{"formula": "amorphous SiO2 of ordinary density, built by bond switching", "case": "reaction Si-O + H2O → Si-OH + H-O of one molecule with one Si-O bond, at one 1.61 Å bond picked as typical, with the attacked Si bonded to 4 O, and the leaving O to 2 Si at an angle of 166° to the bond", "xc": "r2SCAN on r2SCAN+rVV10 geometries", "remark": "barely checked against measurements; the glass is a bond-switching model; probably about 0.2 eV too low, to judge by coupled cluster on molecules; the highest of 2 saddles; the attacked bond doesn't fully break; a higher saddle may lie on the way", "transition-state energy (relative to the free gas and the empty glass) [eV]": 1.72, "activation barrier (from the molecule's lowest state beside the bond) [eV]": 1.95}